According to DFT (r2SCAN), an O atom (bonded to 2 In, 1 Ga and 1 Zn; 2.93 Å from the defect) at an O vacancy holding two H (charge 0; as two H on metals; the missing O was bonded to 2 In and 2 Zn; nearest metals In at 2.0 Å, Zn at 2.2 Å, In at 2.3 Å, Zn at 2.5 Å and Zn at 3.5 Å) in amorphous InGaZnO4 of low density (5.53 g/cm³) (remark: not checked against measurements; a learned potential made the glass; with the core hole its sign may differ) has an O 1s binding energy shift without final-state effects, relative to the O average in the defect-free film of 0.40 eV and an initial-state O 1s core-level binding energy shift relative to the same atom in the defect-free structure of -0.05 eV.